DFT results

compound  symmetry  system  functional  result  expt.
MAX-phase Ti$_{2}$GaN  -  -  r2SCAN meta-GGA  K$_{0}$ 172 GPa  bulk modulus 189 GPa (anvil cell compression)
Cu$_{2}$NiMnO$_{4}$  P2/m, monoclinic  neutral vacancy on the nickel sublattice (VNi), Ni-rich  r2SCAN+U  E$_{f}$ 3.56 eV  -
ordered W$_{0.25}$Mo$_{0.75}$SbOF$_{9}$  P1, triclinic  -  r2SCAN+rVV10  K$_{0}$ 18 GPa  -
BaRu$_{2}$Ge$_{2}$  I4/mmm, tetragonal  -  r2SCAN meta-GGA  elastic shear modulus 50 GPa; modulus of elasticity 118 GPa  -
ZrAuZn2  Cmcm  -  r2SCAN meta-GGA  volume 16.9 A^3/atom  -
Li2CdGeS4  Pmn21  -  derived from HSE06, and from the study of self-trapping (r2SCAN, with the carrier's self-interaction removed), with any spin-orbit correction  calculated band gap (including any spin-orbit correction) minus the self-trapped hole level depth 2.64 eV  -
TaBO4  I41/amd  (101) surface  band alignment (HSE06, as a correction to r2SCAN)  HSE06 conduction band offset relative to cubic SiC 1.41 eV; HSE06 VBO for holes coming from cubic SiC 1.61 eV; minimum band offset relative to cubic SiC at the most stable surface (HSE06) 1.41 eV  -
Hf4Ni3Rh  Pmm2  -  r2SCAN meta-GGA  D$_{calc}$ 12.59 g/cc; energy relative to competing phases 22 meV atom⁻¹; cohesive energy 6.23 eV/atom; DOS at the Fermi level 0.65 per eV per atom  -
YMn2B6  Immm  -  r2SCAN meta-GGA  net magnetization 0.00 μB/atom  -
Nb$_{15}$VN$_{20}$  Cm, monoclinic  -  DFT-LDA  D$_{calc}$ 7.41 g/cc; energy relative to competing phases 47 meV atom⁻¹; DOS at the Fermi level 0.23 per eV per atom  -
eulytine-type bismuth germanate  -  -  r2SCAN meta-GGA  K$_{0}$ 57 GPa  -
Y$_{3}$Al$_{3}$Cr$_{2}$O$_{12}$  Ia-3d, cubic  -  r2SCAN meta-GGA  ΔH$_{f}$ -3.35 eV/atom  -
AgCuZnSiTe$_{4}$  I-4, tetragonal  -  an optimally tuned hybrid with spin-orbit coupling  calculated electronic band gap 1.68 eV  -
SnSb$_{2}$Te$_{3}$  P3m1, trigonal  -  r2SCAN meta-GGA  net magnetization 0.00 μB/atom  -
ilmenite-type lithium niobate  R-3, rhombohedral  neutral vacancy on the oxygen sublattice (VO)  r2SCAN meta-GGA  vacancy-induced change in total magnetic moment 0.00 μ_B  -
Lu11Y12HfO26(O2)11  P1  (001) surface  r2SCAN meta-GGA  specific surface energy 1.11 J/m^2  -